Computed values

| formula | symmetry | method | dE_g/dP [meV/GPa] | theoretical band gap volume deformation potential [eV] | theoretical hydrostatic deformation potential of the lowest direct gap (dE/d ln V) [eV] | bulk modulus −V(∂P/∂V) [GPa] |
|---|---|---|---|---|---|---|
| P$_2$Se | P2$_1$/m | r2SCAN+rVV10 | -65.1 | 1.61 | -1.14 | 24.7 |